[PBEsol] β-SiC: energy relative to the P3m1 structure = 0.83 meV/atom
[r2SCAN] B1 ZnS (remark: doubtful: it includes the strain energy of another functional's geometry): energy relative to the P3m1 structure = 293.3 meV/atom
[WC] zinc-blende SiGe (F-43m) (remark: doubtful: it includes the strain energy of another functional's geometry): energy relative to the P3m1 structure = -0.84 meV/atom